1. polar orthorhombic (Pca21) ZrO2 with Lu on 12.5% of the cation sites and Nb on 12.5% of the cation sites, stress-free, one quasi-random Zr24Lu4Nb4O64 cell, uniform polarization reversal with the polar and spacer layers swapping roles: PBEsol (remark: not checked against measurements) energy of the polarization-reversed state with respect to the starting state, for a fixed dopant arrangement -3.2 meV per formula unit, switched charge density along c divided by two (Ps) 54.1 μC cm⁻²
2. 4H-SiC, substitutional Au on the Si site (Au(Si)), at a hexagonal (h) Si lattice site, total spin moment 1 μB in the -2 charge state and 0 μB in the -3 charge state: DD-r²SCAN + one-dimensional multiphonon theory with HSE06 coupling (remark: such values missed their lab check badly, and real capture can be far faster) direct multiphonon electron capture cross-section at 300 K, charge state -2 6.1e-20 cm²
3. wurtzite GaN:Ti with 12.5% cation-site substitution and 4.17% of cation sites vacant for charge compensation, 0 GPa, Ga40Ti6N48 quasirandom supercell, single configuration: PBEsol (remark: the same calculation in r2SCAN+rVV10 missed its lab check) electronic dielectric constant in the basal plane 6.14, high-frequency dielectric constant parallel to the c axis 6.32
4. GaN(0001), with OH on three in four of the top Ga atoms and H2O on the rest, after replacing 2.9 OH per nm² by Br, 1.05 nm² cell: r²SCAN+rVV10 (remark: a rebuilt layer, which a real surface needn't reach; the polar slab has an unscreened field; the starting surface has a lower form) ⟨q_Bader⟩ before modification, lifted surface Ga bonded to 1 added Br 1.74 e, final mean Bader charge on lifted surface Ga with 1 bonds to added Br 1.82 e
5. Mn-substituted polar orthorhombic Hf0.5Zr0.5O2 with Mn on 6.25% of cation sites and 3.12% of the O sites vacant to compensate it, stress-free, one Hf15Zr15Mn2O62 SQS, monodomain, 1 = long axis, 3 = polarization direction with fluorite as the nonpolar reference: r²SCAN+rVV10 (remark: not checked against measurements) piezoelectric coefficient d33 -1.6 pm/V, piezoelectric coefficient d31 -1.7 pm/V, piezoelectric coefficient d32 -2.9 pm/V, piezoelectric coefficient d15 -2.1 pm/V, piezoelectric coefficient d24 7.6 pm/V, effective piezoelectric coefficient d33,f of a clamped film along c -3.14 pm/V
6. gaseous trimethoxo(pentamethylcyclopentadienyl)titanium (Ti(C5Me5)(OMe)3), C atom (bonded to 3 C and Ti; one of 5 alike), free gas-phase molecule: RPBE ΔSCF on r²SCAN+rVV10 geometries C 1s CEBE (vs. vacuum, calibrated to one measured line) 289.50 eV, XPS chemical shift of C 1s vs. C bonded to 4 H in CH4(g) -1.34 eV
7. polar orthorhombic (Pca21) HfO2, (011) film at 0% biaxial strain, uniform polarization reversal with the polar and spacer layers swapping roles: r2SCAN (remark: the same calculation in r2SCAN+rVV10 missed its lab check; real films switch at far lower fields) ideal coercive field from the steepest point of the switching energy profile, forward 18.8 MV/cm, homogeneous-switching coercive field from the path's steepest slope, backward 19.0 MV/cm
8. the transition state of the gas-phase protolysis MoO2Cl2 + (CH3)3CNH2 → MoO2((CH3)3CNH)Cl + HCl, singlet path: ωB97X-D3(BJ) imag. freq. (abs. value) 589 cm^-1, Hirshfeld group charge Q of the atoms originating from the first reactant -0.16 e
9. initially clean rutile TiO2(110) with 0.9 adsorbed HF molecules per nm², reaction HF(g) → HF(surface, split or whole), surface unit cell of 1.15 nm²: RPBE//r²SCAN+rVV10 (remark: not checked against measurements; sensitive to the slab's thickness) mean reaction energy between zero coverage and this coverage -1.02 eV
10. Si–O bond cleavage in the silicon oxynitride cluster model Si(NH2)2(OH)-OSiH3 by F⁻ in aqueous solution, with 3 extra explicit water molecules and 1 M etchant, via an associative route: ωB97M-V/C-PCM//B3LYP-D4 (remark: this method missed its lab check; the change with temperature is unreliable) common logarithm of the transition-state theory (TST) rate per bond per second in 1 molar etchant at 80 °C 1.4
11. the first intermediate in the aqueous cleavage of the Si-O bond of Si(OH)3-OAl(OH)2(H2O) (a cluster model of a silicate of Al) by H3PO4, 3 further explicit waters, etchant at 1 mol/L, associative path; at this point: adduct: B3LYP-D4/C-PCM d(Si–O) for the bond to the leaving group 1.620 angstrom
12. gaseous MoO2(Me-amd)⁻, singlet, anion of: (N,N'-dimethylacetamidinato)dioxomolybdenum: ωB97X-D3(BJ) molybdenum–oxygen distance (centre to ligand) 1.736 angstrom, molybdenum–nitrogen distance (centre to ligand) 2.117 angstrom, N–Mo–N interatomic angle 63 deg, smallest N–Mo–O bond angle 107 deg, maximum N–Mo–O valence angle 121 deg, O–Mo–O interatomic angle 123 deg